Simulation summary

With LDA, we obtain for Ag1 Cu1 O4 Y2 [P-6m2, no. 187] a V/N of 15.3 Å³/atom.

Calculations on Co2 O4 Pt1 Si1 [Fmm2, no. 42] with PET-OMat-S (machine-learned potential) yield a K0 of 116 GPa.

With HSE, we obtain for As1 Ni5 Ti1 [P4/mmm, no. 123] (remark: doubtful: it includes the strain energy of another functional's geometry) a formation energy per atom of -0.36 eV/atom.

Calculations on Ge1 In2 S2 Te2 [Pmm2, no. 25] (at 0.5 GPa) with HSE yield a V/N of 25.9 Å³/atom.